{"compound": "VSnS2Se2", "space_group": "P3m1, #156", "system": "(0001) plane strained biaxially by +2.25%", "method": "PBE+D3(BJ)", "mean atomic volume [A^3/atom]": 21.8}
{"compound": "Laves phase CsBi2", "space_group": "Fd-3m, #227", "experimental value": "a = 9.746 Å (C15)", "method": "DFT (r2SCAN)", "density ρ [g/cm^3]": 7.810, "⟨dNN⟩ [Å]": 3.659, "lattice constant a [Å]": 9.786, "average Cs-site bond length (16 nearest neighbors) [Å]": 4.102}
{"compound": "GeScSbSe2Te2", "space_group": "I-4m2, #119", "system": "uniaxial [001] strain of +2.4%, laterally clamped", "method": "DFT (r2SCAN)", "E_strained − E_unstrained [meV per atom]": 5.760, "stress along the uniaxial loading direction (positive for tension) [GPa]": 2.666}
{"compound": "HfGe3O8", "space_group": "P-42m, #111", "method": "DFT-PBEsol", "lowest zone-center optical phonon frequency (negative if imaginary) [cm⁻¹]": -210.4, "average high-frequency dielectric constant": 5.165, "static refractive index n(0) averaged over directions": 2.272}
{"compound": "PtCd2Zn", "space_group": "P4/mmm, #123", "system": "[001] axis strained uniaxially by -1%", "method": "DFT (LDA)", "remark": "doubtful", "E_strained − E_unstrained [meV per atom]": 0.098}
{"compound": "Sr2ZrSnO6", "space_group": "Amm2, #38", "method": "PBEsol+U", "electron effective mass [m₀]": 0.31}
{"compound": "carborundum (SiC)", "space_group": "Imm2, #44", "experimental value": "SiC (3C, F-43m): Debye temperature 1200 K; SiC (hexagonal, P63mc): Young's modulus 400 GPa; SiC (phase not stated): shear modulus 181 GPa (sublimed, 3.157 g/cm3), longitudinal speed of sound 12.2 km/s (ceramic, average over several tests, plate impact tests), transverse speed of sound 7485 m/s (ceramic); SiC (α, P63mc): Poisson's ratio 0.168", "method": "GFN1-xTB (tight binding)", "GH [GPa]": 66.76, "Hill-averaged Young's modulus [GPa]": 178.6, "Poisson's ratio from the Hill-averaged bulk and shear moduli": 0.337, "polycrystalline longitudinal elastic wave velocity vl [km/s]": 9.697, "isotropic aggregate VS [km/s]": 4.803, "Debye temperature ΘD from the average sound velocity [K]": 711.0}
{"compound": "ordered GaTe0.5Se0.5", "system": "freestanding sheet, +3% uniaxial strain along the shortest lattice vector", "method": "DFT (r2SCAN)", "computed band gap Eg [eV]": 1.60}
{"compound": "CaCr2Ga2O7", "space_group": "C2/c, #15", "method": "DFT (r2SCAN)", "largest on-site spin moment [μ_B]": 2.870}
{"compound": "AlIn", "space_group": "P4/mmm", "method": "DFT (LDA)", "lowest zone-center optical phonon frequency (negative if imaginary) [cm⁻¹]": 100.9}
{"compound": "BaSb2", "space_group": "P21/m, #11", "method": "PET-OMat-S (machine-learned potential)", "ΔHf [eV/atom]": -0.71}
{"compound": "ZnSnO3", "space_group": "C2/m", "system": "+3% uniaxial strain along [001]", "method": "DFT (LDA)", "E_strained − E_unstrained [meV per atom]": 3.424, "stress along the uniaxial loading direction (positive for tension) [GPa]": 3.370}